First-principles data

At the an optimally tuned hybrid (PBE-based) level, vysotskite (PdS) shows a tuned share of exact exchange at short range of 18.4 % and a spread of the Wannier function that it's tuned on of 1.33 Å².
According to HSEsol, famatinite Ga0.75Al0.25As has a volume of 22.3 Å³/atom.
According to r²SCAN, Ta9W (Cmme) has a density of 16.90 g/cm³, an energy above competing phases of 26 meV/atom, a cohesive energy of 7.96 eV/atom and a states at Fermi level of 1.10 per eV per atom.
According to HSE06 with spin-orbit coupling where it matters, at 300 K, ThTeSe2 (P21/m) (carriers: both) has a density-of-states mass of the electrons in HSE06 of 1.04 mₑ and a density-of-states mass of the holes in HSE06 of 1.61 mₑ.
At the r²SCAN level, a (0 1 0) slab of Mg3InSb5Se6S6 (Cm, no. 8) shows a surface energy of 0.46 J/m2.
At the HSE06 level, Ba2TiO4 (Pnma, no. 62) (temperature: 300) shows a lattice thermal conductivity in HSE06 at 300 K in the best direction of 2.22 W/(m K), a mean lattice thermal conductivity with one isotope of each element at 300 K by the Boltzmann equation in HSE06 of 2.02 W/(m K), a share of the heat-carrying phonons' scattering that is by four-phonon collisions at 300 K by the Boltzmann equation in HSE06 of 7.9 %, a free path beyond which half of the heat is carried at 300 K by the Boltzmann equation in HSE06 of 27.1 nm, a lattice thermal conductivity along a at 300 K by the Boltzmann equation in HSE06 of 2.22 W/(m K) and a lattice thermal conductivity along b at 300 K by the Boltzmann equation in HSE06 of 1.66 W/(m K).
According to r²SCAN, Ba5Sr2La6Mg16Au18Te13 (P4/mmm, no. 123) has a density of 7.60 g/cm³, an energy above competing phases of 45 meV/atom, a cohesive energy of 3.76 eV/atom and a states at Fermi level of 0.30 per eV per atom.
At the r²SCAN level, the (101) surface of Cu2MgTe2 (Fdd2) shows a surface energy of 0.25 J/m2.
At the r²SCAN level, Gd2Mn2Ni5Cu3 (Cmc21, no. 36) shows a shear modulus of 59 GPa and a Young's modulus of 154 GPa.
According to r²SCAN+rVV10, K4GeTe4 (P-43n, no. 218) (temperature: 300) has a lattice thermal conductivity in its best direction at 300 K by the Boltzmann equation in r2SCAN of 0.53 W/(m K), a mean lattice thermal conductivity with one isotope of each element at 300 K by the Boltzmann equation in r2SCAN of 0.53 W/(m K), a share of the heat-carrying phonons' scattering that is by four-phonon collisions at 300 K by the Boltzmann equation in r2SCAN of 7.2 %, a free path beyond which half of the heat is carried at 300 K by the Boltzmann equation in r2SCAN of 16.9 nm, a lattice thermal conductivity along a at 300 K by the Boltzmann equation in r2SCAN of 0.53 W/(m K) and a lattice thermal conductivity along b at 300 K by the Boltzmann equation in r2SCAN of 0.53 W/(m K).
According to G0W0 with spin-orbit coupling, YTiTaO6 (Pna21, no. 33) has a calculated band gap of 5.16 eV.
According to r²SCAN, ordered CdSe0.25S0.75 (I-42m, no. 121) has a calculated band gap of 1.40 eV.